At the PBEsol ΔSCF on r2SCAN+rVV10 geometries level, an In atom (bonded to 3 C, and to O of the surface) of intact adsorbed InEt3 on bare amorphous InGaZnO4 substrate (coverage 0.86 per nm²) (remark: its lab check passed, but had no case like this; one small patch, and a learned potential made the glass; its calibration, in a metal, may not carry over; at best metastable, as a reacted form is lower) shows a core-level In 3d5/2 binding energy (from the vacuum level of the adsorbate-free surface, calibrated to one measured line) of 449.48 eV. According to PBEsol ΔSCF on r2SCAN+rVV10 geometries, a surface In atom (bonded to 3 F and 3 O; 1.8 Å below the surface's top heavy atom) of fluorinated bixbyite In2O3(111) at a coverage of 10.1 F atoms nm⁻² (remark: its lab check passed, but had no case like this; one of several forms of this termination; its calibration, in a metal, may not carry over) has a core-level In 3d5/2 binding energy (from the vacuum level, calibrated to one measured line) of 450.47 eV.